Simulation summary

Formula & Symmetry & Theory & Result \\
\hline
HfAsTe & Immm & r2SCAN+D4 & D$_{calc}$ 9.10 g/cm^3; energy relative to competing phases 11 meV per atom; D(E$_{F}$) 0.11 per eV per atom \\
ReNi & P4/mmm & DFT-r2SCAN & magnetic moment 0.0 μ_B/atom \\
BaCaZr$_{2}$O$_{6}$ & Imm2 & diffusion Monte Carlo on cohesion (with LDA's fixed nodes) & DMC atomization energy per atom 6.72 eV atom⁻¹ \\
rock-salt BaSe & Fm-3m & r2SCANh & magnetic moment 0.0 μ_B/atom \\